Simulation summary

formula; symmetry; system; theory; cell volume per atom [Å3/atom]
MgAlY₆C₂; No. 123; periodic 2/2 multilayer; DFT-PBEsol; 23
Y₂PdAg; No. 225; -; DFT (r2SCAN); 23
NaCuMnSe₂; No. 156; -; DFT (r2SCAN); 21
CrFeIr₆; No. 123; periodic 1/1 multilayer; SevenNet-0 (machine-learned potential); 14